DFT results

Task: estimate the ωB97M-V//ωB97X-D3(BJ) result for the gas-phase reaction C6H5NH2 + Si(O)(OSiH3)2 → Si(OH)(OSiH3)2(NHC6H5) (second reactant: a molecular model of a silanone, which is an Si=O; surface modeled: silica) (remark: not checked against measurements).
Answer: activation enthalpy at 298 K (from separated reactants, singlet path) -89.9 kJ/mol

Q: What does CCSD(T)//ωB97X-D3(BJ) give for the gas-phase ion-pair formation e⁻ + pyridazine → C4H3N2⁺ (SMILES [c]1ccnnc1) + H⁻ + e⁻ (remark: not checked against measurements)?
A: The thermochemical threshold energy at 0 K is 12.46 eV.